DFT results

r2SCAN predicts that Ba$_{3}$Ga$_{5}$ (Cmcm) has a mean Bader basin volume (Ba) of 30.6 Å³ and a mean Bader basin volume (Ga) of 28.2 Å³.

r2SCAN+rVV10 predicts that PdTeIBr (P-1) has a mean Bader basin volume (Pd) of 18.7 Å³, a mean Bader basin volume (Te) of 26.1 Å³, a mean Bader basin volume (I) of 35.7 Å³ and a mean Bader basin volume (Br) of 35.3 Å³.

r2SCAN predicts that Ca$_{2}$IrPt$_{3}$Ga$_{4}$ (P$\bar{4}$m2) has a mean Bader basin volume (Ca) of 13.5 Å³, a mean Bader basin volume (Ir) of 23.0 Å³, a mean Bader basin volume (Pt) of 26.0 Å³ and a mean Bader basin volume (Ga) of 14.3 Å³.

r2SCAN gives Mg$_{2}$Ag$_{2}$Au$_{3}$ (C2/m) a mean Bader basin volume (Mg) of 6.0 Å³, a mean Bader basin volume (Ag) of 21.4 Å³ and a mean Bader basin volume (Au) of 22.5 Å³.

r2SCAN gives Hf$_{2}$VPt (P4/mmm) a mean Bader basin volume (Hf) of 15.7 Å³, a mean Bader basin volume (V) of 16.3 Å³ and a mean Bader basin volume (Pt) of 24.6 Å³.

r2SCAN predicts that ScPtGaSi (C2/m) has a mean Bader basin volume (Sc) of 11.0 Å³, a mean Bader basin volume (Pt) of 23.3 Å³, a mean Bader basin volume (Ga) of 15.9 Å³ and a mean Bader basin volume (Si) of 14.6 Å³.

r2SCAN predicts that Ti$_{3}$NiPd$_{3}$As$_{4}$ (Pm) has a mean Bader basin volume (Ti) of 10.4 Å³, a mean Bader basin volume (Ni) of 12.6 Å³, a mean Bader basin volume (Pd) of 17.9 Å³ and a mean Bader basin volume (As) of 20.2 Å³.

r2SCAN+U predicts that high-pressure (VO)$_{2}$P$_{2}$O$_{7}$ has a mean Bader basin volume (V) of 7.3 Å³, a mean Bader basin volume (P) of 2.8 Å³ and a mean Bader basin volume (O) of 14.3 Å³.

r2SCAN+rVV10 gives La$_{4}$IrPtI$_{2}$ (P2/m) a mean Bader basin volume (La) of 24.6 Å³, a mean Bader basin volume (Ir) of 34.5 Å³, a mean Bader basin volume (Pt) of 35.2 Å³ and a mean Bader basin volume (I) of 44.4 Å³.

r2SCAN gives Cr2V4S9 (C2/c) a mean Bader basin volume (Cr) of 9.7 Å³, a mean Bader basin volume (V) of 9.6 Å³ and a mean Bader basin volume (S) of 22.3 Å³.

r2SCAN gives Mg$_{3}$HfZr$_{2}$N$_{6}$ (C2/m) a mean Bader basin volume (Mg) of 4.9 Å³, a mean Bader basin volume (Hf) of 10.2 Å³, a mean Bader basin volume (Zr) of 10.3 Å³ and a mean Bader basin volume (N) of 15.2 Å³.

r2SCAN gives YRhPd2B (P4/mmm) a mean Bader basin volume (Y) of 13.9 Å³, a mean Bader basin volume (Rh) of 18.8 Å³, a mean Bader basin volume (Pd) of 18.4 Å³ and a mean Bader basin volume (B) of 7.0 Å³.

r2SCAN+rVV10 gives Cd$_{3}$PCl$_{3}$ (P$\bar{3}$m1) a mean Bader basin volume (Cd) of 20.3 Å³, a mean Bader basin volume (P) of 26.7 Å³ and a mean Bader basin volume (Cl) of 29.2 Å³.

r2SCAN gives La$_{2}$MgNi$_{3}$Sn$_{4}$ (P$\bar{4}$m2) a mean Bader basin volume (La) of 23.2 Å³, a mean Bader basin volume (Mg) of 6.6 Å³, a mean Bader basin volume (Ni) of 18.0 Å³ and a mean Bader basin volume (Sn) of 27.2 Å³.

r2SCAN gives LaRuSn (Pnma) a mean Bader basin volume (La) of 22.2 Å³, a mean Bader basin volume (Ru) of 23.6 Å³ and a mean Bader basin volume (Sn) of 23.8 Å³.

r2SCAN gives AgPdV$_{2}$S$_{4}$ (P$\bar{3}$m1) a mean Bader basin volume (Ag) of 20.6 Å³, a mean Bader basin volume (Pd) of 20.1 Å³, a mean Bader basin volume (V) of 9.0 Å³ and a mean Bader basin volume (S) of 18.6 Å³.

r2SCAN gives Sc$_{2}$NiGa$_{3}$ (Cm) a mean Bader basin volume (Sc) of 11.6 Å³, a mean Bader basin volume (Ni) of 17.8 Å³ and a mean Bader basin volume (Ga) of 19.7 Å³.

r2SCAN predicts that LaZn$_{3}$As$_{3}$ (Ama2) has a mean Bader basin volume (La) of 21.9 Å³, a mean Bader basin volume (Zn) of 16.0 Å³ and a mean Bader basin volume (As) of 28.8 Å³.

r2SCAN+rVV10 predicts that GeBi$_{2}$Po$_{4}$ (R$\bar{3}$m) has a mean Bader basin volume (Ge) of 22.4 Å³, a mean Bader basin volume (Bi) of 29.8 Å³ and a mean Bader basin volume (Po) of 39.2 Å³.

r2SCAN gives Mg$_{12}$RhCu$_{6}$ (Im$\bar{3}$) a mean Bader basin volume (Mg) of 7.4 Å³, a mean Bader basin volume (Rh) of 62.5 Å³ and a mean Bader basin volume (Cu) of 29.8 Å³.

r2SCAN gives Ba$_{8}$Pt$_{4}$Ag (Cm) a mean Bader basin volume (Ba) of 41.0 Å³, a mean Bader basin volume (Pt) of 46.1 Å³ and a mean Bader basin volume (Ag) of 63.9 Å³.

r2SCAN gives Ta$_{4}$Zn$_{5}$ (I4/mmm) a mean Bader basin volume (Ta) of 16.8 Å³ and a mean Bader basin volume (Zn) of 15.3 Å³.

r2SCAN gives CoNi (Pnma) a mean Bader basin volume (Co) of 10.4 Å³ and a mean Bader basin volume (Ni) of 10.8 Å³.

r2SCAN gives Ga$_{2}$TiO$_{5}$ (P2$_{1}$) a mean Bader basin volume (Ga) of 7.3 Å³, a mean Bader basin volume (Ti) of 7.1 Å³ and a mean Bader basin volume (O) of 13.3 Å³.